## LaScSe₂(112̄0) slab (R3̄m), t_film = 15.9 Å
r²SCAN results
surface energy: 0.90 J/m2

## LaAgAl₄Ge₂(101̄0) slab (R3̄m), t_film = 3.7 Å
r²SCAN results
remark: doubtful: it includes the strain energy of another functional's geometry
surface energy: 1.18 J/m2

## Bi₂AsTe(101̄0) slab (R3̄m), t_film = 7.8 Å
GGA-PBEsol results
surface energy: 0.42 J/m2

## Fe2Co3Ga (P-3m1), (10-10) surface, 6.9 Å film
r²SCAN results
surface energy: 2.65 J/m2